Simulation summary

At the r²SCAN+rVV10 shifted to the HSE06 gap level, InKCs₂Sb₂ (space group Ibam) shows a RI (long-wavelength limit) of 2.73, an ion-clamped dielectric constant of 7.44, a refractive index at 589 nm of 3.25, a birefringence in the long-wavelength limit of 0.170, a birefringence at 589 nm of 0.443 and a photon energy hν at the 1 per micron onset of direct absorption of 1.67 eV.

At the r²SCAN+rVV10 shifted to the HSE06 gap level, (H₃O)₂GeF₆·2H₂O (space group P2₁/c) shows a RI (long-wavelength limit) of 1.40, an ion-clamped dielectric constant of 1.96, a refractive index at 589 nm of 1.40, a birefringence in the long-wavelength limit of 0.021, a birefringence at 589 nm of 0.021 and a Vd of 110.

At the r²SCAN+rVV10 shifted to the HSE06 gap level, C₁₅H₁₉NO (space group P1̄) shows a RI (long-wavelength limit) of 1.77, an ion-clamped dielectric constant of 3.12, a refractive index at 589 nm of 1.84, a birefringence in the long-wavelength limit of 0.399, a birefringence at 589 nm of 0.523 and a photon energy hν at the 1 per micron onset of direct absorption of 3.55 eV.

At the r²SCAN+U shifted to the HSE06 gap level, Nb₂FeBa₃O₉ (space group C2/m) shows a RI (long-wavelength limit) of 2.23, an ion-clamped dielectric constant of 4.95, a refractive index at 589 nm of 2.37, a birefringence in the long-wavelength limit of 0.038, a birefringence at 589 nm of 0.087 and a photon energy hν at the 1 per micron onset of direct absorption of 2.31 eV.

According to r²SCAN+U shifted to the HSE06 gap, MnP₂O₇ (space group P2₁) has a RI (long-wavelength limit) of 1.91, an ion-clamped dielectric constant of 3.63, a refractive index at 589 nm of 1.99, a birefringence in the long-wavelength limit of 0.117, a birefringence at 589 nm of 0.156 and a Vd of 13.

According to r²SCAN+rVV10 shifted to the HSE06 gap, SrC₄O₄·3H₂O (space group P1̄) has a RI (long-wavelength limit) of 1.74, an ion-clamped dielectric constant of 3.03, a refractive index at 589 nm of 1.79, a birefringence in the long-wavelength limit of 0.344, a birefringence at 589 nm of 0.399 and a Vd of 19.

According to r²SCAN shifted to the HSE06 gap, Li2NpPuN4 (space group I-4m2) has a RI (long-wavelength limit) of 3.22, an ion-clamped dielectric constant of 10.4, a refractive index at 589 nm of 3.65, a birefringence in the long-wavelength limit of 0.042, a birefringence at 589 nm of 0.752 and a photon energy hν at the 1 per micron onset of direct absorption of 1.34 eV.

At the r²SCAN shifted to the HSE06 gap level, Ca2Al2SnSi6O18(OH)2·2H2O (space group P21/c) shows a RI (long-wavelength limit) of 1.57, an ion-clamped dielectric constant of 2.46, a refractive index at 589 nm of 1.58, a birefringence in the long-wavelength limit of 0.026, a birefringence at 589 nm of 0.026 and a Vd of 77.

At the r²SCAN shifted to the HSE06 gap level, MgB₁₂ (space group Fm3̄m) shows a RI (long-wavelength limit) of 3.58, an ion-clamped dielectric constant of 12.8, a refractive index at 589 nm of 4.54, a photon energy hν at the 1 per micron onset of direct absorption of 1.92 eV, a theoretical offset of the absorption onset above the band gap of 0.87 eV and a photon energy hν at the 10 per micron onset of direct absorption of 2.27 eV.

At the r²SCAN shifted to the HSE06 gap level, Si₁₉Te₈ (space group R3c) shows a RI (long-wavelength limit) of 4.27, an ion-clamped dielectric constant of 18.2, a refractive index at 589 nm of 5.96, a birefringence in the long-wavelength limit of 0.216, a birefringence at 589 nm of 0.344 and a photon energy hν at the 1 per micron onset of direct absorption of 1.74 eV.

At the r²SCAN+rVV10 shifted to the HSE06 gap level, TiCoCs₂S₄ (space group Fddd) shows a RI (long-wavelength limit) of 2.03, an ion-clamped dielectric constant of 4.13, a refractive index at 589 nm of 2.12, a birefringence in the long-wavelength limit of 0.265, a birefringence at 589 nm of 0.337 and a Vd of 15.

At the r²SCAN+rVV10 shifted to the HSE06 gap level, Rb2NbI5Cl (space group I4mm) shows a RI (long-wavelength limit) of 2.16, an ion-clamped dielectric constant of 4.67, a refractive index at 589 nm of 2.54, a birefringence in the long-wavelength limit of 0.123, a birefringence at 589 nm of 0.504 and a photon energy hν at the 1 per micron onset of direct absorption of 2.01 eV.